First-principles data

Compound  Symmetry  Case  Method  Remark  Result
diamond cubic Si  Fd-3m  Mo on Si's site, charge -1, spin 1/2, about D2d symmetry, nucleus: Mo with 4 Si at 2.41 Å, part of the defect and with the most spin  HSE06  not checked against measurements  CQ(⁹⁵Mo) -3.23 MHz; electric field gradient asymmetry parameter 0.00
monoclinic HfO2  -  interstitial Mo atom (Mo_i), charge +3, spin 1/2, about C1 symmetry, nucleus: Mo with 7 O at 2.03 to 2.29 Å and 1 Hf at 2.50 Å, part of the defect and with the most spin  DD-PBE0 on HSE06 geometries  not checked against measurements; the sign means little, as η is near 1  CQ(⁹⁵Mo) -9.00 MHz